{"formula": "vapor-phase SiCl2 insertion into a bond of SiH2I2 producing SiHCl2SiHI2", "xc": "PW6B95-D3(BJ)//ωB97X-D3(BJ)", "ΔH_rxn at 298 K [kJ mol⁻¹]": -143.5}
{"formula": "gas-phase reaction cyclo[C(CHCH3)CHCHCHCH] → cyclo[C(CCH2)CHCHCHCH] + H2", "xc": "optB88-vdW//PBE0-D3(BJ)", "remark": "not checked against measurements", "enthalpy of reaction at 298 K [kJ mol⁻¹]": 151.4}
{"formula": "the gas-phase reaction HF + SiCl(OSiH3)3 → HCl + SiF(OSiH3)3", "case": "second reactant: a molecular model of a chloride; surface modeled: silica", "xc": "PW6B95-D3(BJ)//ωB97X-D3(BJ)", "remark": "not checked against measurements", "ΔH_rxn at 298 K [kJ mol⁻¹]": -53.3}
{"formula": "the gas-phase reaction Si(CH3)3(N(CH3)2) → Si(CH3)(N(CH3)2) + C2H6", "xc": "r²SCAN-D4//PBE0-D3(BJ)", "remark": "not checked against measurements", "enthalpy of reaction at 298 K [kJ mol⁻¹]": 212.2}
{"formula": "the gas-phase reaction BMe2(OtBu) → BMe2(OH) + Me2C=CH2", "xc": "CCSD(T)//PBE0-D3(BJ)", "remark": "not checked against measurements", "enthalpy of reaction at 298 K [kJ mol⁻¹]": 49.1}
{"formula": "gas-phase reaction In(OtBu)3 + HF → InF(OtBu)2 + tBuOH", "xc": "r²SCAN-D4//PBE0-D3(BJ)", "remark": "not checked against measurements", "enthalpy of reaction at 298 K [kJ mol⁻¹]": -26.5}
{"formula": "the gas-phase reaction CH3CH(CH3)CH3 → CH3C(CH2)CH3 + H2", "xc": "CCSD(T)//PBE0-D3(BJ)", "remark": "not checked against measurements", "enthalpy of reaction at 298 K [kJ mol⁻¹]": 118.9}
{"formula": "the gas-phase reaction IrHBr2 → IrBr + HBr", "xc": "CCSD(T)//PBE0-D3(BJ)", "remark": "not checked against measurements; spin-orbit coupling is treated only roughly; the program warned about an electronic state", "enthalpy of reaction at 298 K [kJ mol⁻¹]": 216.7}
{"formula": "gas-phase reaction PH2(NiPr2) → PH3 + iPrN=CMe2", "xc": "ωB97M-V//PBE0-D3(BJ)", "remark": "not checked against measurements", "enthalpy of reaction at 298 K [kJ mol⁻¹]": 49.3, "Gibbs free energy of reaction at 298 K and 1 bar [kJ mol⁻¹]": -2, "Gibbs free energy of reaction at 500 K and 1 bar [kJ mol⁻¹]": -37, "Gibbs free energy of reaction at 700 K and 1 bar [kJ mol⁻¹]": -72}
{"formula": "the gas-phase reaction GaMe2(nPr) → GaHMe2 + propene", "xc": "PBE0-D3(BJ)", "remark": "not checked against measurements", "enthalpy of reaction at 298 K [kJ mol⁻¹]": 112.2, "reaction entropy at a temperature of 298 K and a pressure of 1 bar [J/(mol K)]": 156}
{"formula": "gas-phase reaction Al(C2H5)3 → Al(C2H5) + CH3CH2CH2CH3", "xc": "ωB97M-V//PBE0-D3(BJ)", "remark": "not checked against measurements", "enthalpy of reaction at 298 K [kJ mol⁻¹]": 117.8}
{"formula": "gas-phase reaction CH2CHCCH → CH2CCCH + H", "xc": "rev-vdW-DF2//PBE0-D3(BJ)", "enthalpy of reaction at 298 K [kJ mol⁻¹]": 393.5}
{"formula": "gas-phase reaction Si(NMe2)3(OiPr) → SiH(NMe2)3 + Me2CO", "xc": "ωB97M(2)//PBE0-D3(BJ)", "remark": "not checked against measurements", "enthalpy of reaction at 298 K [kJ mol⁻¹]": 169.7}
{"formula": "gas-phase reaction TiEt4 + H2S → TiEt3(SH) + C2H6", "xc": "CCSD(T)//PBE0-D3(BJ)", "remark": "not checked against measurements", "enthalpy of reaction at 298 K [kJ mol⁻¹]": -143.3}
{"formula": "bimolecular oxidative-addition reaction between Mo(CO)5(g) and CH3CH2I(g) producing Mo(C2H5)I(CO)5(g)", "xc": "PBE0-D3(BJ)//ωB97X-D3(BJ)", "remark": "the same calculation in ωB97M-V missed its lab check on transition metals' reaction enthalpies; a species has a lower, rearranged form", "ΔH_rxn at 298 K [kJ mol⁻¹]": -34.4}
{"formula": "gas-phase oxygen atom transfer reaction VOCl3 + CO → VCl3 + CO2", "xc": "CCSD(T)//ωB97X-D3(BJ)", "remark": "the same calculation in ωB97M-V missed its lab check on transition metals' reaction enthalpies", "ΔH_rxn at 298 K [kJ mol⁻¹]": 34.6}